Calculated properties

## YCo4Ga8 in I4/mmm
r²SCAN results
Y 4d orbital occupancy per atom: 2.3
centroid of the occupied Y 4d PDOS (E_F = 0): -2.97 eV
Co 3d orbital occupancy per atom: 7.9
centroid of the occupied Co 3d PDOS (E_F = 0): -2.06 eV
Ga 4s orbital occupancy per atom: 1.0
centroid of the occupied Ga 4s PDOS (E_F = 0): -7.11 eV

## tetragonal Ga4AuPt in P4/mmm
r²SCAN results
Pt 5d orbital occupancy per atom: 8.9
centroid of the occupied Pt 5d PDOS (E_F = 0): -4.10 eV
Au 5d orbital occupancy per atom: 9.5
centroid of the occupied Au 5d PDOS (E_F = 0): -5.69 eV
Ga 4s orbital occupancy per atom: 1.2
centroid of the occupied Ga 4s PDOS (E_F = 0): -6.60 eV

## LaAu9Zn3 in C2/m
r²SCAN results
Zn 3d orbital occupancy per atom: 10
centroid of the occupied Zn 3d PDOS (E_F = 0): -7.80 eV

## Cu(C2SO4F3)2·4H2O in P-1
r²SCAN+U+rVV10 results
S 3p orbital occupancy per atom: 1.5
barycentre of the filled part of the S 3p band referenced to the valence band edge E_v: -6.90 eV
O 2p orbital occupancy per atom: 4.8
barycentre of the filled part of the O 2p band referenced to the valence band edge E_v: -3.52 eV
F 2p orbital occupancy per atom: 5.2
barycentre of the filled part of the F 2p band referenced to the valence band edge E_v: -5.66 eV

## trigonal Bi2Ag3Pd4 in P-3m1
r²SCAN results
Pd 4d orbital occupancy per atom: 9.5
centroid of the occupied Pd 4d PDOS (E_F = 0): -2.67 eV
Ag 4d orbital occupancy per atom: 9.8
centroid of the occupied Ag 4d PDOS (E_F = 0): -4.72 eV
Bi 6s orbital occupancy per atom: 1.8
centroid of the occupied Bi 6s PDOS (E_F = 0): -11.24 eV

## triclinic C28H32CdN2O4P2S4 in P-1
r²SCAN+rVV10 results
N 2p orbital occupancy per atom: 3.4
barycentre of the filled part of the N 2p band referenced to the valence band edge E_v: -4.61 eV
H 1s orbital occupancy per atom: 0.7
barycentre of the filled part of the H 1s band referenced to the valence band edge E_v: -5.98 eV
Cd 4d orbital occupancy per atom: 10
barycentre of the filled part of the Cd 4d band referenced to the valence band edge E_v: -7.19 eV

## C12H11BrN2O2S in P-1
r²SCAN+rVV10 results
C 2p orbital occupancy per atom: 2.7
barycentre of the filled part of the C 2p band referenced to the valence band edge E_v: -5.12 eV
H 1s orbital occupancy per atom: 0.6
barycentre of the filled part of the H 1s band referenced to the valence band edge E_v: -6.38 eV
O 2p orbital occupancy per atom: 4.8
barycentre of the filled part of the O 2p band referenced to the valence band edge E_v: -3.75 eV

## tetragonal Ga2MoZr2 in P4/mbm
r²SCAN results
Zr 4d orbital occupancy per atom: 3.0
centroid of the occupied Zr 4d PDOS (E_F = 0): -1.57 eV
Mo 4d orbital occupancy per atom: 5.2
centroid of the occupied Mo 4d PDOS (E_F = 0): -1.21 eV
Ga 4s orbital occupancy per atom: 1.1
centroid of the occupied Ga 4s PDOS (E_F = 0): -6.56 eV

## monoclinic Pu2CeNaS4 in P2/m
r²SCAN results
Ce 5d orbital occupancy per atom: 1.9
Ce 4f orbital occupancy per atom: 1.2
centroid of the occupied Ce 4f PDOS (E_F = 0): -0.64 eV
Pu 6d orbital occupancy per atom: 2.0
Pu 5f orbital occupancy per atom: 5.5
centroid of the occupied Pu 5f PDOS (E_F = 0): -0.97 eV

## rhombohedral Ce7O12 in R-3
r²SCAN+U results
Ce 5d orbital occupancy per atom: 1.3
centroid of the occupied Ce 5d PDOS (E_F = 0): -4.47 eV
Ce 4f orbital occupancy per atom: 1.0
centroid of the occupied Ce 4f PDOS (E_F = 0): -1.28 eV
O 2p orbital occupancy per atom: 4.7
centroid of the occupied O 2p PDOS (E_F = 0): -3.80 eV

## monoclinic Ga2CuCl8 in P2_1/c
r²SCAN+U+rVV10 results
Cu 3d orbital occupancy per atom: 9.3
barycentre of the filled part of the Cu 3d band referenced to the valence band edge E_v: -3.23 eV
Ga 4s orbital occupancy per atom: 0.9
barycentre of the filled part of the Ga 4s band referenced to the valence band edge E_v: -7.66 eV
Ga 4p orbital occupancy per atom: 1.5
Cl 3p orbital occupancy per atom: 5.4

## GdCu2O4 in I41/a
r²SCAN results
Gd 5d orbital occupancy per atom: 1.2
barycentre of the filled part of the Gd 5d band referenced to the valence band edge E_v: -3.80 eV
Gd 4f orbital occupancy per atom: 7.1
barycentre of the filled part of the Gd 4f band referenced to the valence band edge E_v: -3.15 eV
Cu 3d orbital occupancy per atom: 9.1
barycentre of the filled part of the Cu 3d band referenced to the valence band edge E_v: -3.14 eV

## aragonite-type SrCO3
r²SCAN results
C 2p orbital occupancy per atom: 1.4
barycentre of the filled part of the C 2p band referenced to the valence band edge E_v: -5.85 eV
O 2p orbital occupancy per atom: 4.9
barycentre of the filled part of the O 2p band referenced to the valence band edge E_v: -2.95 eV

## Cs3SnGe2Br9 in P-3m1
r²SCAN+rVV10 results
Cs 5p orbital occupancy per atom: 6.0
barycentre of the filled part of the Cs 5p band referenced to the valence band edge E_v: -9.12 eV
Sn 5s orbital occupancy per atom: 1.9
barycentre of the filled part of the Sn 5s band referenced to the valence band edge E_v: -6.45 eV
Sn 5p orbital occupancy per atom: 1.6
Ge 4s orbital occupancy per atom: 1.9

## cubic ZrFe2Si in Fm-3m
r²SCAN results
Fe 3d orbital occupancy per atom: 7.1
barycentre of the filled part of the Fe 3d band referenced to the valence band edge E_v: -1.48 eV
Zr 4d orbital occupancy per atom: 3.3
barycentre of the filled part of the Zr 4d band referenced to the valence band edge E_v: -2.85 eV
Si 3p orbital occupancy per atom: 3.0
barycentre of the filled part of the Si 3p band referenced to the valence band edge E_v: -3.98 eV

## CH8CuN2O5P2 in C2/c
r²SCAN+rVV10 results
C 2p orbital occupancy per atom: 1.6
barycentre of the filled part of the C 2p band referenced to the valence band edge E_v: -6.99 eV
P 3p orbital occupancy per atom: 1.9
barycentre of the filled part of the P 3p band referenced to the valence band edge E_v: -6.50 eV
O 2p orbital occupancy per atom: 5.0
barycentre of the filled part of the O 2p band referenced to the valence band edge E_v: -4.08 eV